Simulation summary

At the r²SCAN level, C at the Σ17 (530)[001] symmetric tilt grain boundary in bcc W (one solute atom per 0.88 nm²) (remark: not checked against measurements) shows a free-surface segregation energy, ΔE<sub>seg</sub>^FS, relative to interstitial solute in bulk W, for the lowest-energy site on either fracture surface (negative = segregation favored) of -3.49 eV.